First-principles data

MS2 gives the (110) surface of NbRu2Al in P4/mmm (4.3 Å film) a work function φ of 4.6 eV.

rSCAN predicts that orthorhombic TaV2C3 in Immm (remark: doubtful: it includes the strain energy of another functional's geometry) has an E_f of -0.6 eV per atom.

r2SCAN+D3(BJ) gives an atomically thin sheet of portlandite (CaH2O2) (1 monolayer) a conduction band minimum below the vacuum level of 0.8 eV.

LDA predicts that an atomically thin sheet of rhombohedral GeBi2Se4 in R3m (1 monolayer) (remark: doubtful) has a work function φ of 5.0 eV.

PBE predicts that tetragonal CGeSi14 in P-42m has an a of 5.356 Å and a c-axis length of 10.65 Å.

PBE predicts that a (110)-oriented surface of CsCl-type cobalt aluminide (12.0 Å thick film) has a work function φ of 4.9 eV.

PBEsol gives a (111)-oriented surface of L12 Pd3Au in Pm-3m (6.8 Å thick film) a work function φ of 5.5 eV.

AM05 predicts that a (11-20)-oriented surface of rhombohedral antimony arsenide in R3m (4.0 Å thick film) has an E_surf of 0.3 J/m^2.

PBEsol gives a (11-20)-oriented surface of trigonal B2NP in P3m1 (7.2 Å thick film) an average nearest-neighbor distance of 1.623 Å, a distance between the top and bottom atomic planes of the slab of 6.519 Å and a minimum distance between any two atoms of 1.442 Å.

PBE predicts that a (111)-oriented surface of L12-ordered Fe3Pt (4.2 Å thick film) has a density of states within about 0.2 eV of the Fermi energy of 1.161 states/eV per atom, a spin polarisation near the Fermi level of -60.09 % and a maximum site-projected spin moment of 2.909 μ_B.

LAK predicts that an arsenic-on-oxygen substitution (next to 1 Al and 2 Nb) in orthorhombic aluminum niobate in Cmmm (1 in every 16 substituted) (remark: doubtful) has a theoretical max. energy gap near E_F of 0.748 eV.

PBE+D3(BJ) gives monoclinic Bi2Sb2STe5 in Cm an a of 7.390 Å, a lattice constant b of 4.266 Å and a c-axis length of 19.73 Å.

LDA gives hexagonal yttrium oxysulfide (remark: doubtful: it includes the strain energy of another functional's geometry) an E_f of -3.6 eV per atom.

PET-MAD-S 1.6 (machine-learned potential) gives a (110)-oriented surface of beta-yttrium disilicate (10.7 Å thick film) an E_surf of 1.2 J/m^2.

PBE gives a (11-20)-oriented surface of hexagonal titanium monosulfide in P-6m2 (9.6 Å thick film) a work function φ of 3.5 eV.

r²SCAN predicts that a (100)-oriented surface of anatase hafnium oxide (6.0 Å thick film) has an average nearest-neighbor distance of 1.976 Å, a distance between the top and bottom atomic planes of the slab of 4.648 Å and a minimum distance between any two atoms of 1.916 Å.